Crystal & Space group & System & Functional & Remark & Result \\
\hline
MgO(100) at zero adsorbate coverage & - & ligand transfer O* + TaF5 → O-TaF4* + F*, which hands F to a top Mg atom (originally bonded to 5 O), periodic surface cell, 1.41 nm² in area & RPBE//r²SCAN+rVV10 & not checked against measurements; a halogen has also taken the site of a surface O & ΔE (separated reactants → product, best site) -2.27 eV \\
bare (111)-oriented copper surface & - & C atom (in a molecule with no bond to the surface; bonded to H, N and C; one of 2 alike) of intact adsorbed pyrrole, surface coverage 1.14 nm⁻² & RPBE ΔSCF on r²SCAN+rVV10 geometries & its lab check passed, but had no case like this; a charge-transfer final state, so the main line may lie higher & C 1s BE (vs. E$_F$, one-point calibration to experiment) 285.30 eV \\
3R-molybdenum(IV) sulfide & R3m & point defect Ir$_{Mo}$ & DD-RSH-CAM & - & shortest Ir–S bond length, q = +1 2.32 Å; off-center displacement of Ir (charge state +1) 0.28 Å; shortest Ir–S bond length, q = 0 2.33 Å; off-center displacement of Ir (charge state 0) 0.29 Å; shortest Ir–S bond length, q = -1 2.27 Å; off-center displacement of Ir (charge state -1) 0.60 Å \\
the gas-phase abstraction Ti(CH3)Cl3 + CH3 → Ti(CH2)Cl3 + CH4 & - & - & ωB97X-D3(BJ) & - & doublet TS entropy relative to isolated reactants (T = 298 K, p = 1 bar) -129.0 J/(mol K); ΔE$_{ZPE}$ (doublet TS minus separated reactants) -1.6 kJ mol⁻¹ \\
Mo segregated at the Σ9 (114)[1$\bar{1}$0] symmetric tilt grain boundary in fcc Ir & - & A = 1.25 nm² per solute & RPBE & the same calculation in r2SCAN missed its lab check & solute binding energy at the most stable site relative to a substitutional site in bulk Ir, negative if bound -0.33 eV \\
the gas-phase ligand exchange Nb((CH3)3CN)(N(CH3)2)3 + Si2H6 → NbH((CH3)3CN)(N(CH3)2)2 + CH3N(CH3)SiH2SiH3 & - & - & ωB97X-D3(BJ) & - & r(Nb–H) for the bond formed in the first product 1.81 Å; BO_Mayer(Nb–H) of the new bond in product 1 0.94; q_Nb (Hirshfeld, product 1) 0.69 e; Si-N bond length in the second product (bond formed by the reaction) 1.72 Å; Mayer bond order (MBO) of the newly formed Si–N bond in the second product 1.12; Hirshfeld atomic charge of silicon at the reaction centre in the second product 0.26 e \\
boron nitride & F$\bar{4}$3m & point defect Mg$_{B}$, charge +1, spin 1, about C3v symmetry, nucleus: N with 3 B at 1.51 to 1.53 Å and 1 Mg at 1.85 Å, with the most spin, mean of 3 alike & r²SCAN on HSE06 geometries & probably depends on the cell's size & ¹⁴N nuclear quadrupole coupling constant -1.38 MHz; atomic spin population (Voronoi partitioning) 0.222 electrons \\
silicon dangling bond with two Si neighbors and one O neighbor, near the interface between Si(001) and Al$_2$O$_3$ & - & 0.6 Å into the Si from interface 2, the lower (001) face of Si against Al2O3, total charge 0, reaction: Si-H + HF → Si-F + H2 & r²SCAN+rVV10 & one path at one site in one model; r2SCAN's zero-point terms may not suit the hybrids; not checked against measurements & transition-state energy relative to the isolated neutral passivated site and gas-phase HF 0.33 eV \\
the gas-phase dissociation Sn(GeH3)Cl3 → Sn(GeH3)Cl2 + Cl & - & - & CCSD(T)//ωB97X-D3(BJ) & not checked against measurements & bond dissociation energy at 0 K 3.70 eV \\
an extra Ge atom in amorphous Ru46W28N26 & - & relaxed from the largest voids, mean over sites & PBEsol on r²SCAN geometries & the same calculation in r2SCAN missed its lab check; a learned potential made the glass; other atoms move most in some hops; single hops understate the barrier to diffusion & lowest single-hop migration barrier 1.40 eV \\
magnesium and molybdenum co-doped ZrO$_2$, antipolar orthorhombic phase (Pbca), at 6.25% and 6.25% of cation sites, respectively & - & σ = 0, single SQS configuration, Zr$_{28}$Mg$_2$Mo$_2$O$_{64}$ & DFT-LDA & not checked against measurements & pseudocubic short-axis length 4.963 Å; length of the middle pseudocubic axis 5.017 Å; longest pseudocubic lattice parameter 5.187 Å \\
α-aluminium oxide & - & point defect Au$_{Al}$, charge 0, spin 1, about C3 symmetry, nucleus: Al with 6 O at 1.82 to 1.99 Å, 3.25 Å from the atom with the most spin, mean of 3 alike & PBEsol on HSE06 geometries & - & e²qQ/h of ²⁷Al -3.30 MHz; atomic spin population (Voronoi partitioning) 0.001 electrons \\
Mo–O bond cleavage in MoO$_2$(OH)-OMoO$_2$OH (MoO$_3$ cluster model) by acetic acid in aqueous solution & - & 3 extra explicit H2O, [etchant] = 1 M, incoming ligand coordinates to the metal first & r²SCAN-D4/SMD//B3LYP-D4 & this method missed its lab check; includes the metal's uptake of water; the metal may hold too few waters; forms with a further bridge, which can be much lower, were left out & relative Gibbs energy of the pre-reactive complex (25 °C, separated reactants as zero) -14.3 kJ mol⁻¹; Gibbs energy of the Mo–O bond-forming transition state (TS2) at 25 °C measured from the reactants at infinite separation 10.1 kJ mol⁻¹; Gibbs energy of the 2nd intermediate with respect to the infinitely separated reactants at 25 °C (bond retained, new group other than water coordinated to the metal) -12.2 kJ mol⁻¹ \\
β-trisilicon tetranitride & P6$_3$/m & Ge$_{Si}$–Hf$_{Si}$ pair, N↑ − N↓ equivalent to 1 μB at q = -1 and 0 μB at q = -2, higher-lying local minimum at q = -2 & HISS & one charge is never the lowest (negative U); such values missed their lab check & PL band width W(0 K) for hole capture by the -2 state 0.79 eV \\
the gas-phase protolysis BBr3 + (CH3)3CNH2 → BBr2NHC(CH3)3 + HBr & - & - & PBE0-D3(BJ)//ωB97X-D3(BJ) & the same calculation in ωB97M-V missed its lab check on activation energies & activation enthalpy at 298 K relative to the separated reactants on the singlet surface -27.0 kJ mol⁻¹ \\
boron monoarsenide & F$\bar{4}$3m & In substituting for B at the B core of a 30° Shockley partial, Burgers vector 1/6⟨112⟩, line along ⟨110⟩, glide plane (111), core structure: glide set, with its core atoms paired along the line, one defect per 13.5 Å of line & r²SCAN & this method missed its lab check in Si; the clean dislocation would itself be charged & binding energy to the dislocation in charge state 0 (positive = attractive) 1.13 eV \\
InSb (F-43m) with Si replacing 6.25% of the Sb atoms (9.0×10²⁰ cm⁻³) & - & ordered doping with neutral centers, lattice parameters constrained to undoped r2SCAN+rVV10 values, excluding spin-orbit coupling & TASK on r²SCAN geometries & not checked against measurements & energy of the VBM above the Fermi level for the undoped host at the same hole concentration, assuming rigid bands 0.324 eV; N(E$_F$) of the undoped host with rigid bands at the same hole concentration 4.6e+21 per eV per cm³ \\
bare (111)-oriented gold surface & - & ordered monolayer of the phosphonic acid C10H6F17O3P (R-PO(OH)2 → RPO3* + H2, R = 1H,1H,2H,2H-perfluorodecyl), molecular coverage 2.75 nm⁻², 1 per periodic cell & rev-vdW-DF2 & this kind of calculation missed its lab check; such changes were mostly too negative; without the herringbone reconstruction & work function difference (coated minus uncoated) 1.82 eV \\
a-InGaZnO (In:Ga:Zn = 1:1:4) & - & Zn atom (bonded to 4 O at 1.92 to 2.08 Å), quenched sample no. 6, free of defects & r²SCAN & such values missed their lab check; a learned potential made the glass & C_Q(⁶⁷Zn) 20.8 MHz; η (EFG) 0.77 \\
4H-SiC & P63mc & As on Si's site next to interstitial H, on the hexagonal site of Si, net spin 0 μB at charge +2 and 1 μB at charge +1, in a metastable form at charge +1 & DD-r²SCAN + one-dimensional multiphonon theory with HSE06 coupling & one charge is never the lowest (negative U); the pair isn't bound at some charges; one vibration describes it poorly; such values missed their lab check badly, and real capture can be far faster & direct MPE hole capture cross section at 300 K (initial charge +1) 2.7e-18 cm² \\
Mg on Ga's site with added H near the interface of pseudomorphic Al0.25Ga0.75N on GaN(0001) & - & 4.0 Å into the Al0.25Ga0.75N from interface 1, the Ga face, (0001), of GaN against Al0.25Ga0.75N & HISS & one site in one model; not checked against measurements & dissociation energy for release of a free H atom, defect charge q = 0 in both initial and final states 3.92 eV; hydrogen binding energy referenced to the free atom (Fermi energy at the GaN valence-band maximum, positive if favourable) 3.92 eV; hydrogen binding energy referenced to the isolated atom (Fermi energy at the center of the GaN bandgap, positive if favorable) 2.36 eV; binding energy relative to an isolated H atom with the Fermi level at the conduction band minimum of GaN (positive = bound) 0.33 eV \\
cobalt metal & Fm$\bar{3}$m & point defect Br$_{i}$, FM, other low-energy site, Br-for-Co kick-out, Br bonded to 9 Co, Co sublattice locally displaced, 0.48 Å from the nearest undistorted Co site & RPBE & rough, from a coarse k-mesh & Ω$_{rel}$ 26.8 Å³ \\
a-InGaZnO (In:Ga:Zn = 10:1:1) & - & O atom (bonded to 3 In at 2.07 to 2.13 Å), quenched sample no. 7, free of defects & r²SCAN & such values missed their lab check; a learned potential made the glass & ¹⁷O quadrupolar coupling constant C_Q 3.22 MHz; η (EFG) 0.20 \\
wurtzite GaN & P63mc & Mn on Ga's site next to a vacancy of Ga, charge -2, spin 3/2, about Cs symmetry, nucleus: Ga with 4 N at 1.92 to 1.96 Å, 3.17 Å from the atom with the most spin, mean of 2 alike & r²SCAN on HSE06 geometries & may be spin-contaminated & ⁶⁹Ga quadrupole coupling constant 14.5 MHz; atomic spin population (Voronoi partitioning) 0.017 electrons \\
aqueous HF-assisted H$_2$O$_2$ oxidation of the Ge-H bond of GeH(SiH$_3$)$_2$-H, a cluster model for SiGe & - & extra explicit H2O: 3, etchant: 1 M and preassociated, oxidation: single-step & ωB97M-V/C-PCM//B3LYP-D4 & this method missed its lab check; the change with temperature is unreliable; B3LYP-D4 and ωB97M-V disagree, so the saddle may be misplaced; probably too high, as this functional overestimates saddles with a long O-O bond; ωB97M-V's barriers for Ge and SiGe are far above those from measured etch rates & log10 of the per-bond transition state theory rate in s⁻¹ at 80 °C with 1 M preformed etchant complex -11.6 \\
a-InGaZnO (In:Ga:Zn = 1:3:2) & - & Zn atom (bonded to 4 O; 2.62 Å from the defect) at interstitial H (charge +1; as a hydroxyl; nearest metals Ga at 2.4 Å, Ga at 2.5 Å, Ga at 2.5 Å, Zn at 2.6 Å and In at 3.1 Å) & r²SCAN & such values missed their lab check; a learned potential made the glass; the sign means little, as η is near 1 & C_Q(⁶⁷Zn) -14.4 MHz; η (EFG) 0.92 \\
non-crystalline In-Ga oxide of metal composition In:Ga = 1:1 & - & O atom (of a hydroxyl; neighbours Ga at 2.10 Å (which has 5 O), In at 2.19 Å (6 O), In at 2.28 Å (6 O); H at 0.975 Å; 0.98 Å from the defect) at interstitial H (charge +1; as a hydroxyl; nearest metals In at 2.5 Å, Ga at 2.7 Å, In at 2.7 Å, In at 2.8 Å and Ga at 2.9 Å), smeared by 1 eV, energy axis anchored to the peak position measured for ZnO & r²SCAN with a full core hole & not checked against measurements; a learned potential made the glass & σ$_{abs}$ at the only O K-edge peak 1.21 Mb \\
dissociation of adsorbed SiHI into adsorbed SiI and H on the Si/Ti-terminated Ti$_5$Si$_3$(0001) surface & - & - & RPBE//rev-vdW-DF2 & not checked against measurements; the program warned about an electronic state & reaction energy with each species adsorbed separately -0.52 eV \\
monoclinic hafnium dioxide & - & La$_{Hf}$–Zr$_{Hf}$ pair, charge +1, spin 1, about C1 symmetry, nucleus: Zr with 7 O at 2.05 to 2.20 Å, part of the defect, 2.05 Å from the atom with the most spin & r²SCAN on HSE06 geometries & the isotropic part is numerically unsure by about 3 MHz; the isotropic part lacks core polarization; in a test radical the isotropic part was over 25% off the all-electron value & a$_{iso}$(⁹¹Zr) 6.41 MHz \\
adsorption of O$_2$ on InP(100)-(2×2) with P–P dimers, each bonded to one H & - & intact molecule, surface coverage 0.72 nm^-2 & r²SCAN+rVV10 & a bond of the surface opens & E$_{def}$,surf 2.06 eV; adsorbate distortion energy 1.87 eV; interaction energy of the deformed adsorbate and surface -5.37 eV; nonlocal dispersion contribution to the adsorption energy -0.12 eV; change in zero-point vibrational energy on adsorption 0.04 eV; highest normal-mode wavenumber of the adsorbate in the harmonic approximation 770 1/cm \\
diamond cubic Si & Fd-3m & Au on Si's site next to interstitial vanadium (V, which isn't a vacancy), charge -1, spin 3/2, about C3v symmetry, nucleus: Si with 4 Si at 2.34 to 2.36 Å, 5.97 Å from the atom with the most spin, mean of 3 alike & r²SCAN on HSE06 geometries & sensitive to the k-mesh & atomic spin population (Voronoi partitioning) 0.013 electrons \\
HF$_2$⁻-mediated Si–N bond breaking with NH$_4$⁺ participation in the SiCN model compound Si(CH$_3$)(NH$_2$)$_2$-NHSiH$_3$ in water & - & microsolvated by 3 additional H2O, c(preassociated etchant) = 1 mol/L, associative path & ωB97M-V/SMD//B3LYP-D4 & this method missed its lab check & electronic energy of the adduct (third intermediate) referenced to the infinitely separated reactants -114.7 kJ mol⁻¹; E$_{el}$(TS4, H transfer) − E$_{el}$(separated reactants) -88.1 kJ mol⁻¹; electronic energy of the fourth intermediate (an adduct) with respect to the isolated reactants -97.3 kJ mol⁻¹; electronic energy of TS5 relative to separated reactants, H transfer -70.6 kJ mol⁻¹; electronic energy of INT5 (adduct) relative to the isolated reactants -83.1 kJ mol⁻¹; sixth-TS electronic energy referenced to the separated reactants, Si-N breaks -76.0 kJ mol⁻¹ \\